According to r²SCAN+U, Cu2O4Th [I4_1/a] has an E_form of -2.23 eV per atom. According to r²SCAN+rVV10, Sc2SbAs [R-3m] has an E_form of -1.35 eV per atom. According to DFT (r2SCAN), Fe2Ga5Zn [P4_2/m] has an E_form of -0.06 eV per atom. According to HSEsol, Br3MnTl [Pnma] has an E_form of -1.13 eV per atom.